Formula  Symmetry  System  Method  Remark  Result  experimental value
CdSiH6  R-3  Ga_Si, 1 in every 4 substituted  GGA-PBE  -  electronic DOS in a window of about ±0.4 eV centered on the Fermi energy 0.106 states/eV per atom  -
cubic KBH4  F-43m  (110) face, thickness t = 9.4 Å  HSE  -  VBM depth below vacuum 7.42 eV  -
In2ClBr  Amm2  sheet, 2 layers  vdW-DF-cx  -  computed direct band gap 1.641 eV  -
Pt2GeSi  Pmc21  (010) surface, 18.3 Å film  GGA-PBE  -  specific surface energy 1.59 J m-2  -
Ru-Ni compound RuNi3  Pmmn  (001) face, thickness t = 8.6 Å  LDA  -  electronic DOS in a window of about ±0.2 eV centered on the Fermi energy 2.084 states/eV per atom  -
InGa4P3As2  R3m  (11-20) surface, 8.0 Å film  GGA-PBE  -  nearest-neighbor distance averaged over all atoms 2.412 Å; extent of the slab's atomic coordinates along the surface normal 7.260 Å; minimum interatomic distance 2.349 Å  -
palladium silicide Pd2Si  Pnma  neutral V_Si, 24-atom supercell  r²SCAN  -  average nearest-neighbor outward relaxation at the defect site 0.011 Å; max. displacement of host atoms 0.227 Å  -
AlPO4  I-4  (100) face, thickness t = 10.1 Å  GGA-PBE  doubtful: it includes the strain energy of another functional's geometry  specific surface energy 1.04 J m-2  -
Ni-Pt compound NiPt  R-3m  (10-10) face, thickness t = 5.4 Å  GGA-PBEsol  -  net magnetic moment μ 0.58 μB per atom  -
scandium vanadium aluminum antimonide ScVAl2Sb2  F222  -  GGA-PBEsol  -  electronic DOS in a window of about ±0.4 eV centered on the Fermi energy 0.604 states/eV per atom  -
wurtzite CdS  -  -  HSE06@PBE  -  computed largest Eg near the Fermi energy 2.229 eV; computed highest occupied to lowest unoccupied eigenvalue gap 2.229 eV  band gap = 2.4 eV (greenockite)
Sn2SSe3  Pm  sheet, 2 layers  PBE0@PBE  doubtful  VBM depth below vacuum 6.94 eV  -
hafnium tantalum niobium carbide HfTaNbC3  Imm2  (010) face, thickness t = 4.5 Å  PET-OMAD-S (machine-learned potential)  -  specific surface energy 1.79 J m-2  -
hafnium tantalum selenide HfTaSe4  C2/m  nanosheet, 1L nanosheet  PBE+D3(BJ)  -  cleavage energy Ecl 0.53 J m-2  -
Al3AsSb2  P3m1  neutral V_Al (site 3 of 6), 48-atom supercell  r²SCAN  doubtful: the moment doesn't fit the electron count, so bands are partly filled on this k-mesh  total magnetization of the cell 0.873 μB; largest local magnetic moment (spin contribution) 0.223 μB  -
Si3H  P-3m1  nanosheet, 2 layers thick  WC  -  electron effective mass m* 0.21 mₑ  -